{"compound": "interstitial O near the SiO2/Si(111) interface", "system": "2.9 Å into the amorphous SiO2 from interface 1, bonded to 1 O + 1 Si at charge 0, bonded to 2 Si at charge -2", "method": "HSE", "remark": "one site in one model; includes a wider rearrangement of the stack; this method missed its lab check", "effective correlation energy U (charge -1) [eV]": -0.96}
{"compound": "near-interfacial arsenic vacancy in the HfO2/GaAs(110) system", "system": "7.1 Å into the GaAs from interface 1, the upper (110) face of GaAs against HfO2, at a site bonded to 4 Ga", "method": "HISS", "remark": "one site in one model; the same calculation in HSE06 missed its lab check", "effective correlation energy U (charge +2) [eV]": -0.30, "effective correlation energy U (charge +1) [eV]": 1.03, "effective correlation energy U (charge 0) [eV]": -0.10}
{"compound": "a Si vacancy near the interface of HfO2 on Si(001)", "system": "3.0 Å into the Si from interface 2, the lower (001) face of Si against HfO2, at a site bonded to 4 Si", "method": "r²SCAN", "remark": "one site in one model; a nearby site is lower; a lower state of another sort isn't counted; not converged with the cell's size; a broken-symmetry spin state; the same calculation in HSE06 missed its lab check", "effective correlation energy U (charge +1) [eV]": 0.27, "effective correlation energy U (charge 0) [eV]": 0.55}
{"compound": "substitutional N on an O site near the amorphous SiO2/amorphous InGaZnO4 interface", "system": "2.5 Å into the amorphous InGaZnO4 from interface 1, at a site bonded to 1 Ga + 1 In + 1 Zn", "method": "HSE", "remark": "one site in one model; a nearby site is lower; a lower state of another sort isn't counted; includes a wider rearrangement of the stack; not converged with the cell's size; this method missed its lab check", "effective correlation energy U (charge +2) [eV]": 1.13}
{"compound": "C interstitial near the interface of SiO2 on the (0001) and (000-1) faces of 4H-SiC, model 3", "system": "5.0 Å into the amorphous SiO2 from interface 2, the C face, (000-1), of 4H-SiC against SiO2, bonded to 1 O + 1 Si at charge +2, bonded to 1 O + 2 Si at charge -2", "method": "HSE", "remark": "one site in one model; includes a wider rearrangement of the stack; this method missed its lab check", "effective correlation energy U (charge 0) [eV]": 3.50}
{"compound": "interstitial O near the interface of amorphous HfO2 on amorphous InGa3Zn2O8", "system": "0.1 Å into the amorphous HfO2 from interface 2, bonded to 1 Hf + 2 O at charge +2, bonded to 2 Hf + 1 In at charge -2", "method": "TASK", "remark": "one site in one model; the same calculation in HSE06 missed its lab check", "effective correlation energy U (charge +1) [eV]": 0.37, "effective correlation energy U (charge 0) [eV]": 1.55}
{"compound": "O interstitial defect in amorphous InGaZnO4", "system": "at a site where it rests at charge 0 as a peroxide ion, with O bonded to Ga at 1.87 Å, Zn at 2.24 Å, and O bonded to Zn at 2.02 Å, Zn at 2.17 Å, In at 2.31 Å", "method": "HISS", "remark": "a learned potential made the glass; not checked against measurements, and a related check on crystals missed; a single hole may be bound too weakly; one site in one model; includes a lasting rearrangement of the glass", "effective correlation energy U [eV]": -0.83}
{"compound": "H_i at the Si3N4/Al0.25Ga0.75N interface for both polarities of Al0.25Ga0.75N", "system": "0.1 Å into the amorphous Si3N4 from interface 2, the N face, (000-1), of Al0.25Ga0.75N against Si3N4, bonded to 1 N at charge +1, bonded to 1 Si at charge -1", "method": "r²SCAN", "remark": "one site in one model; includes a wider rearrangement of the stack; the H stays a proton, with its electrons on the stack's own atoms; its depth differs with its charge; the same calculation in HSE06 missed its lab check", "effective correlation energy U (charge 0) [eV]": -2.73}
{"compound": "interstitial H near the interface of HfO2 on In-terminated InAs(001)", "system": "7.1 Å into the InAs from interface 2, the lower cation-terminated (001) face of InAs against HfO2, bonded to 1 As at charge +1, bonded to 1 In at charge -1", "method": "r²SCAN", "remark": "one site in one model; its depth differs with its charge; the same calculation in HSE06 missed its lab check", "effective correlation energy U (charge 0) [eV]": -0.89}
{"compound": "interstitial oxygen near the interface between amorphous Al2O3 and the underlying amorphous In3GaZn2O8", "system": "1.3 Å into the amorphous Al2O3 from interface 1, bonded to 2 O at charge +2, bonded to 3 Al at charge -2", "method": "HSE", "remark": "one site in one model; includes a wider rearrangement of the stack; not converged with the cell's size; its depth differs with its charge; this method missed its lab check", "effective correlation energy U (charge +1) [eV]": 1.41}
{"compound": "interstitial hydrogen near the interface between amorphous SiO2 and monolayer MoS2", "system": "0.4 Å into the monolayer MoS2 from interface 1, bonded to 1 O at charge +1, bonded to 1 S at charge -1", "method": "TASK", "remark": "one site in one model; its depth differs with its charge; the same calculation in HSE06 missed its lab check", "effective correlation energy U (charge 0) [eV]": 0.25}
{"compound": "near-interfacial nitrogen vacancy in the SiO2/GaN(1-100) system", "system": "1.7 Å into the GaN from interface 1, at a site bonded to 4 Ga", "method": "r²SCAN", "remark": "one site in one model; includes a wider rearrangement of the stack; the same calculation in HSE06 missed its lab check", "effective correlation energy U (charge -1) [eV]": 1.21}
{"compound": "interstitial O near the monoclinic HfO2(001)/amorphous SiO2 interface", "system": "5.5 Å into the amorphous SiO2 from interface 1, bonded to 1 O at charge +2, bonded to 2 Si at charge -2", "method": "HISS", "remark": "one site in one model; includes a wider rearrangement of the stack; the defect moves or rebonds away from this site; its depth differs with its charge; the same calculation in HSE06 missed its lab check", "effective correlation energy U (charge +1) [eV]": -0.85, "effective correlation energy U (charge 0) [eV]": 1.90}
{"compound": "missing O atom near the interface of amorphous HfO2 with amorphous Al2O3", "system": "4.1 Å into the amorphous HfO2 from interface 1, at a site bonded to 3 Hf", "method": "TASK", "remark": "one site in one model; the same calculation in HSE06 missed its lab check", "effective correlation energy U (charge 0) [eV]": 1.30, "effective correlation energy U (charge -1) [eV]": 0.16}
{"compound": "interstitial silver near the interface between amorphous HfO2 and the underlying amorphous InGaZn4O7", "system": "3.7 Å into the amorphous InGaZn4O7 from interface 2, bonded to 4 O at charge +5, bonded to 3 O + 3 Zn at charge +1", "method": "TASK", "remark": "one site in one model; includes a wider rearrangement of the stack; involves a charge at which the stack's own anions bond to each other; the defect moves or rebonds away from this site; its depth differs with its charge", "effective correlation energy U (charge +3) [eV]": -0.28, "effective correlation energy U (charge +2) [eV]": 0.23}
{"compound": "O2 as a molecular interstitial in an amorphous oxide with cation composition In:Ga = 1:5", "system": "mean over sites beside voids", "method": "r²SCAN", "remark": "a learned potential made the glass; not checked against measurements, and a related check on crystals missed", "effective correlation energy U [eV]": 0.31}